First-principles data

With HSEsol, we obtain for CuHgSI(010) surface in No. 33 (8.3 Å film) a calculated band gap Eg of 2.11 eV.
Calculations on Sc₆Ir₅Pt(010) surface in No. 65 (6.6 Å film) with HISS yield a calculated band gap Eg of 0.00 eV.